Simulation summary

Task: estimate the r2SCAN+rVV10 result for the (010) surface of Sr2ZrO4 (Pbam) (15.3 Å film).
Answer: VBM depth below vacuum 4.51 eV

Q: What does DFT-LDA give for a (100)-oriented surface of TiRb2Cl4Br2 (I4/mmm, #139) (film thickness 7.1 Å)?
A: The VBM depth below vacuum is 6.77 eV.

Task: estimate the rVV10 result for a 2D form of PtSnHfSe6 (R3, #146) (3-layer).
Answer: VBM depth below vacuum 5.79 eV

Task: estimate the mTASK result for a (010)-oriented surface of CuYSrSe3 (P2_1/m, #11) (film thickness 8.1 Å).
Answer: VBM depth below vacuum 4.56 eV

Q: What does r2SCAN+rVV10 give for a (010)-oriented surface of CoPTe (P2_1/c, #14) (film thickness 11.5 Å)?
A: The VBM depth below vacuum is 4.95 eV.

Task: estimate the r²SCAN result for a (111)-oriented surface of antifluorite magnesium germanide (film thickness 3.7 Å).
Answer: VBM depth below vacuum 3.59 eV

Q: What does TPSS give for a 2D form of Al2In2S3Se?
A: The VBM depth below vacuum is 6.27 eV.

Task: estimate the r²SCAN result for a 2D form of HfSn2SiO6 (R3, #146) (2-layer) (remark: doubtful).
Answer: VBM depth below vacuum 5.07 eV

Task: estimate the TASK result for a (100)-oriented surface of SnPbS2 (Pmmn, #59) (film thickness 8.2 Å).
Answer: VBM depth below vacuum 4.45 eV

Q: What does r²SCAN give for the (010) surface of KCl2 (C2/m) (10.8 Å film)?
A: The VBM depth below vacuum is 5.76 eV.

Task: estimate the HSE result for the (010) surface of Sr2AuN (P21/m) (7.8 Å film).
Answer: VBM depth below vacuum 2.70 eV

Task: estimate the GGA-PBEsol result for a (11-20)-oriented surface of GaInF6 (R-3, #148) (film thickness 10.3 Å).
Answer: VBM depth below vacuum 9.76 eV